| Crystal | Case | Method | Remark | Shortest Nb-Nb distance in the cluster [Å] | Shortest bond length to surface As [Å] | Cluster net charge from Bader analysis [e] | sum of the Hirshfeld spin moments of the cluster atoms [μB] | E_adh, frozen free-cluster reference (positive = bound) [eV] |
|---|---|---|---|---|---|---|---|---|
| 4-atom niobium nucleus on the clean GaAs(110) surface | energetically best arrangement flat on the substrate | r2SCAN+rVV10 | the flat form isn't level | 2.56 | 2.62 | 2.55 | 0.1 | 9.35 |